DFT results

## gas-phase reaction RhCp(chd) → RhCp + chd, chd: 1,3-cyclohexadiene
a collision-limit estimate on r²SCAN-D4//PBE0-D3(BJ) results
remark: not checked against measurements
upper-bound log10 k(p→∞) at 200 °C, with k in s⁻¹: -18.6
upper-bound log10 k(p→∞) at 300 °C, with k in s⁻¹: -11.8
upper-bound log10 k(p→∞) at 400 °C, with k in s⁻¹: -7.1

## gas-phase reaction [InCl2(OEt)]2 → 2 InCl2(OEt)
a collision-limit estimate on PBE0-D3(BJ) results
remark: not checked against measurements
upper-bound log10 k(p→∞) at 200 °C, with k in s⁻¹: -5.1
upper-bound log10 k(p→∞) at 300 °C, with k in s⁻¹: -0.7
upper-bound log10 k(p→∞) at 400 °C, with k in s⁻¹: 2.5

## gas-phase reaction ReCp(CO)2(NCMe) → ReCp(CO)2 + MeCN, NCMe: acetonitrile
a collision-limit estimate on ωB97M-V//PBE0-D3(BJ) results
remark: not checked against measurements
upper-bound log10 k(p→∞) at 200 °C, with k in s⁻¹: -0.7
upper-bound log10 k(p→∞) at 300 °C, with k in s⁻¹: 2.5
upper-bound log10 k(p→∞) at 400 °C, with k in s⁻¹: 4.8

## the gas-phase reaction InH2Br → InHBr + H
a collision-limit estimate on r²SCAN-D4//PBE0-D3(BJ) results
remark: not checked against measurements
upper-bound log10 k(p→∞) at 200 °C, with k in s⁻¹: -13.5
upper-bound log10 k(p→∞) at 300 °C, with k in s⁻¹: -8.2
upper-bound log10 k(p→∞) at 400 °C, with k in s⁻¹: -4.5